* ScMg3Pd12 (P4/mmm, no. 123): r²SCAN V/N 15 Å³/atom
* Hf2RhAl3 (R-3m, no. 166): r²SCAN V/N 17 Å³/atom